Computed values

1. a-InGaZnO4 (low density, 5.53 g/cc), In atom (bonded to 6 O; 3.57 Å from the defect) at an O vacancy holding two H (charge 0; as two H on metals; the missing O was bonded to 3 In and 1 Ga; nearest metals Ga at 1.9 Å, In at 2.3 Å, In at 2.4 Å, In at 2.8 Å and In at 3.6 Å): r²SCAN (remark: not checked against measurements; a learned potential made the glass; includes a lasting rearrangement of the glass; with the core hole its sign may differ) initial-state chemical shift of the In 1s binding energy from its mean in the defect-free film -0.14 eV, initial-state ΔBE(In 1s) vs. the same atom without the defect 0.11 eV